Computed values

[PET-OMat-S (machine-learned potential)] Ti2NbRu4Al (R-3m, rhombohedral): shear modulus (Hill average) = 109.5 GPa, Young's modulus (Hill average) = 280.1 GPa, elastic constant C11 = 353.0 GPa, elastic constant C12 = 135.4 GPa, elastic constant C13 = 145.8 GPa, elastic constant C33 = 339.2 GPa
[PET-OMat-S (machine-learned potential)] CdSnAs2 (R-3m, rhombohedral): shear modulus (Hill average) = 20.30 GPa, Young's modulus (Hill average) = 54.92 GPa, energy relative to the I-42d structure = 139.6 meV/atom, Poisson's ratio (Hill average) = 0.353, longitudinal speed of sound in a polycrystal = 3.639 km/s, transverse speed of sound in a polycrystal = 1.736 km/s [expt.: CdSnAs2 (I-42d): Young's modulus 75 GPa, transverse speed of sound 2.06 km/s]